Calculated properties

Within GGA-PBEsol, Ag at the Σ19 (331)[1-10] symmetric tilt grain boundary in fcc Cu (solute coverage 0.9 atoms/nm²) (remark: the same calculation in r2SCAN missed its lab check) is found to have a most negative segregation energy among the sites, from the most stable site in bulk Cu (negative = attractive) of -0.31 eV.